DFT results

Zr<sub>6</sub>Si<sub>2</sub>B in P-62m, No. 189; r2SCAN meta-GGA; B<sub>0</sub> 132 GPa
KAgF<sub>3</sub> (potassium silver fluoride) in Pnma, No. 62; r2SCAN meta-GGA; B<sub>0</sub> 50 GPa
Hf-Ta-V compound HfTa<sub>3</sub>V<sub>8</sub> in P3m1, No. 156; r2SCAN meta-GGA; B<sub>0</sub> 194 GPa
Zr-V-Fe compound Zr<sub>3</sub>V<sub>4</sub>Fe<sub>2</sub> in P-1, No. 2; r2SCAN meta-GGA; B<sub>0</sub> 120 GPa
C<sub>26</sub>H<sub>22</sub>CuN<sub>4</sub>O<sub>10</sub> in P-1, No. 2; r2SCAN+rVV10; B<sub>0</sub> 14 GPa
Ti<sub>2</sub>FeIr<sub>2</sub>CuGa<sub>2</sub> in P-4m2, No. 115; r2SCAN meta-GGA; B<sub>0</sub> 189 GPa
C<sub>6</sub>H<sub>6</sub>Au<sub>2</sub>N<sub>4</sub>Sn in C2/c, No. 15; r2SCAN+rVV10; B<sub>0</sub> 18 GPa
SrFe(PO4)2 in P-1; r2SCAN+U; B<sub>0</sub> 50 GPa
Nb<sub>10</sub>Si<sub>6</sub>C in P-31m, No. 162; r2SCAN meta-GGA; B<sub>0</sub> 212 GPa
Sc-Ir-Zn compound Sc<sub>2</sub>Ir<sub>2</sub>Zn in Immm, No. 71; r2SCAN meta-GGA; B<sub>0</sub> 150 GPa
Zr-Rh-Ir-Al compound Zr<sub>3</sub>RhIr<sub>2</sub>Al<sub>3</sub> in P-62m, No. 189; r2SCAN meta-GGA; B<sub>0</sub> 171 GPa
Hf2Cr3Co in C2/m; r2SCAN meta-GGA; B<sub>0</sub> 117 GPa
Sc<sub>3</sub>Ru<sub>3</sub>Ge<sub>2</sub>B in P-62m, No. 189; r2SCAN meta-GGA; B<sub>0</sub> 164 GPa
La<sub>4</sub>GeSb<sub>2</sub>Te in P2/m, No. 10; r2SCAN+rVV10; B<sub>0</sub> 58 GPa
Cs2PbNb6Cl18 in R-3; r2SCAN+rVV10; B<sub>0</sub> 27 GPa
SiAs in Cmc2<sub>1</sub>, No. 36; r2SCAN+rVV10; B<sub>0</sub> 33 GPa
Sc-Ni-Al compound Sc<sub>2</sub>Ni<sub>3</sub>Al<sub>9</sub> in C2/c, No. 15; r2SCAN meta-GGA; B<sub>0</sub> 120 GPa
Hf-Pt-In compound HfPt<sub>9</sub>In<sub>2</sub> in P4/mmm, No. 123; r2SCAN meta-GGA; B<sub>0</sub> 227 GPa
C<sub>13</sub>H<sub>10</sub>ClNO<sub>3</sub>S in P-1, No. 2; r2SCAN+rVV10; B<sub>0</sub> 14 GPa
ScB<sub>12</sub>C<sub>2</sub> in Imma, No. 74; r2SCAN meta-GGA; B<sub>0</sub> 245 GPa
SO2 in Aea2; r2SCAN+rVV10; B<sub>0</sub> 12 GPa
Mg-Au-Ga compound Mg<sub>4</sub>AuGa in P4/mmm, No. 123; r2SCAN meta-GGA; B<sub>0</sub> 52 GPa
KSmHP<sub>3</sub>O<sub>10</sub> in P-1, No. 2; r2SCAN meta-GGA; B<sub>0</sub> 42 GPa
LaMnCoSi<sub>2</sub> (lanthanum manganese cobalt silicide) in I-4m2, No. 119; r2SCAN meta-GGA; B<sub>0</sub> 98 GPa
Ag<sub>2</sub>MnGeSe<sub>4</sub> in Pmn2<sub>1</sub>, No. 31; r2SCAN+rVV10; B<sub>0</sub> 51 GPa
PrCu3Fe4O12 in Im-3; r2SCAN+U; B<sub>0</sub> 208 GPa
Mg5Ti13O30 in Cm; r2SCAN+U; B<sub>0</sub> 176 GPa
La<sub>2</sub>Ru<sub>2</sub>Sn<sub>2</sub>N (lanthanum ruthenium tin nitride) in C2/m, No. 12; r2SCAN meta-GGA; B<sub>0</sub> 91 GPa
NiPdGe (nickel palladium germanide) in P4/nmm, No. 129; r2SCAN meta-GGA; B<sub>0</sub> 177 GPa
CrAsO<sub>4</sub> in Pnma, No. 62; r2SCAN+U; B<sub>0</sub> 109 GPa
Y<sub>3</sub>Mg<sub>3</sub>CuAgAu in P-6, No. 174; r2SCAN meta-GGA; B<sub>0</sub> 67 GPa
Ba-Zn compound Ba<sub>2</sub>Zn in C2/m, No. 12; r2SCAN meta-GGA; B<sub>0</sub> 12 GPa